Calculated properties

Compound & Space group & System & Method & Mean atomic volume [Å³ per atom] \\
\hline
HLuO$_{2}$ & Pmn2$_{1}$ & - & r2SCAN & 10.9 \\
Ba$_{2}$HfTaO$_{6}$ & P4/mmm & -2.4% uniaxial deformation along [001] & PBE & 14.3 \\
Ti$_{2}$Si$_{3}$C$_{5}$ & P3m1 & -1% uniaxial deformation along [0001] & PET-OMat-S (machine-learned potential) & 11.5 \\
Cd$_{4}$SeTe$_{3}$ & Cm & - & r2SCAN & 33.6 \\